DFT results

Q: What does r²SCAN give for ordered ZnTe0.125Se0.875 [F-43m, #216]?
A: The ΔEf is -0.80 eV atom⁻¹.

Task: estimate the r²SCAN result for yttrium platinum phosphide (YPt3P) [P4mm, #99].
Answer: ΔEf -1.11 eV atom⁻¹

Q: What does r²SCAN give for a randomly mixed alloy of V1.25Mo3.75Si3 [I4/mcm, #140]?
A: The ΔEf is -0.47 eV atom⁻¹.

Q: What does r²SCAN give for a randomly mixed alloy of Zr1.5Ta1.5AlC2 [P6_3/mmc, #194]?
A: The ΔEf is -0.75 eV atom⁻¹.

Q: What does r²SCAN give for WBaO4-II?
A: The ΔEf is -2.84 eV atom⁻¹.
Measurements on WBaO4 (I41/a) find a formation enthalpy of -402 kcal/mol (298 K).

Task: estimate the r2SCAN+U result for lutetium titanium oxide (Lu3Ti4O12) [Pnma, #62].
Answer: ΔEf -3.58 eV atom⁻¹

Task: estimate the r²SCAN result for a randomly mixed alloy of Zr0.05Ti0.95O2 [Pbca, #61].
Answer: ΔEf -3.33 eV atom⁻¹

Q: What does r²SCAN give for Ru2HoSiC [Cmcm, #63]?
A: The ΔEf is -0.71 eV atom⁻¹.

Task: estimate the r²SCAN result for a random alloy of Sr4Hf0.286Ti2.714O10 [I4/mmm].
Answer: ΔEf -3.42 eV atom⁻¹

Task: estimate the r²SCAN result for a random alloy of Ge1.889Si1.111N4 [P63/m].
Answer: ΔEf -0.57 eV atom⁻¹

Task: estimate the r2SCAN+U result for a randomly mixed alloy of LuFe0.75Ni0.25O3 [Pnma, #62].
Answer: ΔEf -2.73 eV atom⁻¹

Task: estimate the r2SCAN+rVV10 result for aluminum selenide (Al2Se3) [P3m1, #156].
Answer: ΔEf -0.97 eV atom⁻¹
Measurements on Al2Se3 (phase not stated) find a formation enthalpy of -540 kJ/mol (298 K).

Q: What does r2SCAN+rVV10 give for strontium iron carbide (SrFeC) [P4/nmm, #129]?
A: The ΔEf is 0.06 eV atom⁻¹.

Task: estimate the r2SCAN+rVV10 result for a randomly mixed alloy of Zr0.05Mo0.95Se2 [R3m, #160].
Answer: ΔEf -0.77 eV atom⁻¹

Q: What does r²SCAN give for Ga3AlN4 [Pm]?
A: The ΔEf is -0.89 eV atom⁻¹.

Task: estimate the r²SCAN result for a randomly mixed alloy of Zn0.5Ni0.5Pt [P4/mmm, #123].
Answer: ΔEf -0.37 eV atom⁻¹

Q: What does r²SCAN give for a randomly mixed alloy of ScAs0.267Se0.733 [Fm-3m, #225]?
A: The ΔEf is -1.78 eV atom⁻¹.

Task: estimate the r²SCAN result for barium lutetium oxide (Ba2LuO4) [I4/mmm, #139].
Answer: ΔEf -2.98 eV atom⁻¹

Task: estimate the r2SCAN+rVV10 result for C22H24La2O16 [P-1, #2].
Answer: ΔEf -0.84 eV atom⁻¹

Task: estimate the r²SCAN result for La3Sn intermetallic [Pm-3m, #221].
Answer: ΔEf -0.56 eV atom⁻¹

Task: estimate the r2SCAN+rVV10 result for a randomly mixed alloy of CdTe0.75Se0.25 [P6_3mc, #186].
Answer: ΔEf -0.56 eV atom⁻¹

Task: estimate the r²SCAN result for Ca2BiO6As [Cmc2_1, #36].
Answer: ΔEf -2.31 eV atom⁻¹

Q: What does r2SCAN+U give for a randomly mixed alloy of Ca0.875Sr0.125V3O7 [Pnma, #62]?
A: The ΔEf is -2.72 eV atom⁻¹.

Q: What does r²SCAN give for a randomly mixed alloy of Ca0.7Sr1.3CuO3 [Immm, #71]?
A: The ΔEf is -2.34 eV atom⁻¹.

Q: What does r²SCAN give for B2 OsHf?
A: The ΔEf is -0.77 eV atom⁻¹.
In the lab, it shows a formation enthalpy of -93.4 kJ/mol.

Task: estimate the r2SCAN+rVV10 result for a randomly mixed alloy of Zn0.067Pb0.933Se [Fm-3m, #225].
Answer: ΔEf -0.65 eV atom⁻¹

Task: estimate the r2SCAN+rVV10 result for a randomly mixed alloy of HfSTe [P-3m1, #164].
Answer: ΔEf -1.37 eV atom⁻¹

Q: What does r²SCAN give for a randomly mixed alloy of Hf0.75Rh0.25Sn [P2_13, #198]?
A: The ΔEf is -0.31 eV atom⁻¹.

Q: What does r2SCAN+rVV10 give for PuPS4 [P-1, #2]?
A: The ΔEf is -1.09 eV atom⁻¹.

Q: What does r2SCAN+U give for Fe2O5P [C2/c, #15]?
A: The ΔEf is -2.08 eV atom⁻¹.

Task: estimate the r²SCAN result for a randomly mixed alloy of Ga0.367In0.633N [P6_3mc, #186].
Answer: ΔEf -0.26 eV atom⁻¹

Task: estimate the r2SCAN+rVV10 result for ordered Ba1.5Sr0.5Zn [P4mm, #99].
Answer: ΔEf -0.14 eV atom⁻¹